Computed values

DFT-PBEsol predicts that tetragonal tin zinc telluride (SnZnTe2) (I4/mcm) has a mean density of states in a window of roughly ±0.2 eV centred on E_F of 0.450 states/eV per atom.
DFT-PBE predicts that trigonal palladium nickel silicide (PdNi3Si2) (P-3m1) has a mean density of states in a window of roughly ±0.2 eV centred on E_F of 0.558 states/eV per atom.
DFT-PBE predicts that anti-CdI2-type Ti2O (P-3m1) (-4.5% biaxial strain in the (0001) plane, other dimensions held) has a mean density of states in a window of roughly ±0.2 eV centred on E_F of 0.347 states/eV per atom, a strain energy of 73.38 meV/atom and an average in-plane stress (σ_xx + σ_yy)/2 (tensile > 0) of -23.19 GPa.
DFT-r2SCAN predicts that A15 triniobium aluminide ((110) in-plane biaxial strain of -0.5%) has a mean density of states in a window of roughly ±0.2 eV centred on E_F of 1.335 states/eV per atom and an average in-plane stress (σ_xx + σ_yy)/2 (tensile > 0) of -0.084 GPa.
WC predicts that hcp cadmium (pressurized to 2 GPa) has a mean density of states in a window of roughly ±0.2 eV centred on E_F of 0.204 states/eV per atom, a ⟨v_F⟩ of 14.41 10⁵ m/s, a direction-averaged Drude plasma frequency of 8.151 eV, a basal-plane Drude plasma energy ħω_p of 7.724 eV, a free-carrier plasma energy in the c direction of 8.943 eV and a ρ × λ (directional average) of 11.74 10⁻¹⁶ Ω m².
rev-vdW-DF2 predicts that TaSbBr (P3m1) (remark: doubtful) has a mean density of states in a window of roughly ±0.2 eV centred on E_F of 0.509 states/eV per atom.
optB88-vdW predicts that orthorhombic hafnium tantalum germanide (HfTa2Ge6) (C222) ((100)-plane biaxial strain: -3%, cell clamped out of plane) has a mean density of states in a window of roughly ±0.2 eV centred on E_F of 0.244 states/eV per atom.
DFT (LDA) predicts that orthorhombic niobium vanadium silicide (NbVSi4) (F222) (pressurized to 2.5 GPa) has a mean density of states in a window of roughly ±0.2 eV centred on E_F of 0.419 states/eV per atom.
DFT-PBE predicts that tetragonal strontium zirconium niobium oxide (Sr2ZrNbO6) (P4/mmm) (relaxed from P4/mmm) has a mean density of states in a window of roughly ±0.2 eV centred on E_F of 0.224 states/eV per atom.
PBE+D3(BJ) gives trigonal NbPt2S2Te4 (P3m1) ((0001) in-plane biaxial strain of +2%) a mean density of states in a window of roughly ±0.2 eV centred on E_F of 0.608 states/eV per atom, a strain energy of 6.491 meV/atom and an average in-plane stress (σ_xx + σ_yy)/2 (tensile > 0) of 2.338 GPa.
DFT-PBE predicts that hexagonal chromium tungsten nitride (CrWN2) (P-6m2) has a mean density of states in a window of roughly ±0.2 eV centred on E_F of 0.743 states/eV per atom, a ⟨v_F⟩ of 2.475 10⁵ m/s, a spin polarization near E_F of 55.91 % and a highest spin moment of any atom of 1.359 μ_B.
LAK predicts that hexagonal lanthanum gallium germanide (LaGaGe) (P-6m2) (remark: doubtful) has a mean density of states in a window of roughly ±0.2 eV centred on E_F of 0.213 states/eV per atom.
DFT-r2SCAN predicts that monoclinic TiTaAl6 intermetallic (C2/m) has a mean density of states in a window of roughly ±0.2 eV centred on E_F of 0.300 states/eV per atom.
DFT-r2SCAN gives T′-Pr2CuO4 (I4/mmm) (+2.4% biaxial strain in the (001) plane) a mean density of states in a window of roughly ±0.2 eV centred on E_F of 0.455 states/eV per atom, a spin polarization near E_F of 79.82 % and a highest spin moment of any atom of 1.715 μ_B. In experiments on unstrained Pr2CuO4 (I4/mmm), the ordered moment is 0.4 μB (for Cu, neutron scattering).
DFT-PBE predicts that hexagonal tungsten mononitride (P6_3mc) has a mean density of states in a window of roughly ±0.2 eV centred on E_F of 0.687 states/eV per atom and a ⟨v_F⟩ of 3.956 10⁵ m/s.
rev-vdW-DF2 predicts that tetragonal In2AlN2Sb (I-4m2) (remark: doubtful) has a mean density of states in a window of roughly ±0.2 eV centred on E_F of 0.306 states/eV per atom.
vdW-DF-C09 gives cubic KLaZrNbO6 (F-43m) (pressurized to 5 GPa) a mean density of states in a window of roughly ±0.2 eV centred on E_F of 0.236 states/eV per atom.
DFT-r2SCAN predicts that monoclinic titanium vanadium tungsten germanide (TiVWGe6) (P2) (-2.4% [010] uniaxial strain) has a mean density of states in a window of roughly ±0.2 eV centred on E_F of 0.428 states/eV per atom.
MS2 gives rhombohedral indium gallium selenide (InGaSe3) (R32) (remark: doubtful) a mean density of states in a window of roughly ±0.2 eV centred on E_F of 0.016 states/eV per atom.
WC gives tetragonal hafnium niobium nitride (HfNb2N3) (I4/mmm) ((110) in-plane biaxial strain of +1.5%) a mean density of states in a window of roughly ±0.2 eV centred on E_F of 0.358 states/eV per atom.
DFT-r2SCAN predicts that monoclinic TiTaSiGe (Cm) has a mean density of states in a window of roughly ±0.2 eV centred on E_F of 0.450 states/eV per atom and a ⟨v_F⟩ of 4.767 10⁵ m/s.
DFT-PBE gives orthorhombic Au3Sb2Sn (Cmmm) a mean density of states in a window of roughly ±0.2 eV centred on E_F of 0.455 states/eV per atom.
DFT-r2SCAN gives monoclinic cobalt palladium nickel germanide (CoPdNi2Ge4) (Pm) a mean density of states in a window of roughly ±0.2 eV centred on E_F of 0.288 states/eV per atom.
revPBE predicts that B2 nickel monoaluminide ((001) in-plane biaxial strain of +0.75%) has a mean density of states in a window of roughly ±0.2 eV centred on E_F of 0.439 states/eV per atom, a ⟨v_F⟩ of 7.093 10⁵ m/s, a strain energy of 0.476 meV/atom and an average in-plane stress (σ_xx + σ_yy)/2 (tensile > 0) of 1.003 GPa.
DFT (LDA) gives monoclinic niobium platinum silicide (NbPtSi2) (P2_1/m) (pressurized to 6 GPa) a mean density of states in a window of roughly ±0.2 eV centred on E_F of 0.410 states/eV per atom.
DFT-PBE predicts that InGaP2 (R-3m) has a mean density of states in a window of roughly ±0.2 eV centred on E_F of 0.530 states/eV per atom and a ⟨v_F⟩ of 6.947 10⁵ m/s.
DFT-r2SCAN gives trigonal manganese vanadium arsenide (MnVAs2) (P-3m1) (constrained to the MnVSb2 lattice) a mean density of states in a window of roughly ±0.2 eV centred on E_F of 0.634 states/eV per atom, a ⟨v_F⟩ of 2.904 10⁵ m/s, a spin polarization near E_F of 87.21 % and a highest spin moment of any atom of 4.064 μ_B.
DFT-PBE gives α-tantalum hemicarbide a mean density of states in a window of roughly ±0.2 eV centred on E_F of 0.235 states/eV per atom and a ⟨v_F⟩ of 4.488 10⁵ m/s.
DFT-r2SCAN predicts that hexagonal FeCo3 intermetallic (P-6m2) has a mean density of states in a window of roughly ±0.2 eV centred on E_F of 0.869 states/eV per atom, a ⟨v_F⟩ of 3.134 10⁵ m/s, a spin polarization near E_F of -70.16 % and a highest spin moment of any atom of 2.778 μ_B.
DFT (LDA) gives tetragonal hafnium tungsten oxide (HfWO4) (I-4m2) (constrained to the HfTiO4 lattice) a mean density of states in a window of roughly ±0.2 eV centred on E_F of 0.579 states/eV per atom.
DFT-r2SCAN gives CuS (F-43m) a mean density of states in a window of roughly ±0.2 eV centred on E_F of 0.781 states/eV per atom and a ⟨v_F⟩ of 5.155 10⁵ m/s.
WC predicts that hexagonal NbMoCu6 intermetallic (P-6m2) has a mean density of states in a window of roughly ±0.2 eV centred on E_F of 0.893 states/eV per atom.